First-principles data

According to transition-state theory on rev-vdW-DF2//r2SCAN+rVV10, the reaction C5H13O3Si* + H2O → C5H14O3Si + OH* at a full inhibitor layer of trimethoxy(propyl)silane (bound by Si(nPr)(OMe)3 + H* → SiC5H13O2* + CH4O; 1.8 per nm²) on TiN(111) covered by a complete O layer continuing the N sublattice, with H on one third of the O atoms (A = 1.62 nm², P = 10 Pa) (remark: r2SCAN+rVV10 missed its lab check on layers' densities and losses) has an Ea,des of the gaseous product at 250 °C (Arrhenius) of 1.44 eV and a log10(k_des/s⁻¹) of the gaseous product at 250 °C of 4.7.

According to transition-state theory on optB88-vdW//r2SCAN+rVV10, the reaction Hf(NMe2)4 → Hf(NMe2)3* + NMe2* (Hf(NMe2)4 = tetrakis(dimethylamido)hafnium) at a full inhibitor layer of butyltrihydroxysilane (bound by Si(nBu)(OH)3 → SiC4H11O3* + ½ H2; 5.4 per nm²), less one molecule per cell, on bare Cu(111) (1.48 nm² cell, gas at 10 Pa) (remark: not checked against measurements; a surface atom is drawn up, over an unknown barrier; from a constrained structure, not a true saddle; the inhibitors move aside, over an unknown barrier; the reference layer relaxed to a lower form; with estimated vibrations) has a log10 of the rate constant from the adsorbed state in s⁻¹ at 250 °C of -25.4.

According to transition-state theory on rev-vdW-DF2//r2SCAN+rVV10, the reaction C6H15OSi* + H2O → C6H16OSi + OH* at a full inhibitor layer of butyl(dimethylamino)dimethylsilane (bound by SiMe2(nBu)(NMe2) + H* → SiC6H15* + C2H7N; 2.5 per nm²) on amorphous HfO2 with 6.7 OH per nm² (1.19 nm² cell, gas at 10 Pa) (remark: r2SCAN+rVV10 missed its lab check on layers' densities and losses; crowded by its periodic images; one patch of a glass that a learned potential made; other bonds change too; the loss may only thin the layer) has a log10(net TOF / s⁻¹) at 150 °C, without competing reactions of 1.6, a log10(net TOF / s⁻¹) at 250 °C, without competing reactions of 2.8, a log10(net TOF / s⁻¹) at 350 °C, without competing reactions of 3.3 and a log10(net TOF / s⁻¹) at 450 °C, without competing reactions of 3.1.

At the HSE06-D3(BJ)//r2SCAN+rVV10 level, the reaction C8H18O3P* + H2O → OctPO3H2 + OH* at a full inhibitor layer of octylphosphonic acid (bound by OctPO3H2 + OH* → PC8H18O3* + H2O; 4.1 per nm²) on amorphous SiO2 with 4.1 OH per nm² (1.45 nm² cell) (remark: r2SCAN+rVV10 missed its lab check on layers' densities and losses; one patch of a glass that a learned potential made; the reference surface relaxed to a lower form; the slab has a lower form) shows a ΔEr for forming the adsorbed products from the non-interacting reactants of -0.26 eV, a reaction energy from the separated reactants to the separated products of 1.17 eV and a ΔE_des (gaseous product) of 1.43 eV.

According to transition-state theory on r2SCAN+rVV10, the reaction [C5H14NSi]* + Al(iBu)3 → iBu* + [C5H14NSi]Al(iBu)2* (Al(iBu)3 = triisobutylaluminium) at a full inhibitor layer of (dimethylamino)trimethylsilane (bound by SiMe3(NMe2) → SiC5H14N* + ½ H2; 2.0 per nm²) on clean W(110) surface (A = 1.48 nm², P = 10 Pa) (remark: not checked against measurements; with estimated vibrations) has a log10 of the prefactor of the reaction from the adsorbed state in s⁻¹ at 250 °C of 11.8 and a log10 of the rate constant from the adsorbed state in s⁻¹ at 250 °C of -13.2.

At the optB88-vdW//r2SCAN+rVV10 level, H2 adsorbed on a full inhibitor layer of diethyl sulfide (bound by Et2S → C2H5S* + C2H5*; 2.5 per nm²) on clean Ru(0001) surface (in-plane cell area 1.57 nm²) (remark: r2SCAN+rVV10 missed its lab check on layers' densities and losses; a bond of the adsorbed molecule is much longer than in the gas; the reference surface relaxed to a lower form) shows an energy of molecular adsorption, with negative values meaning bound of -0.28 eV.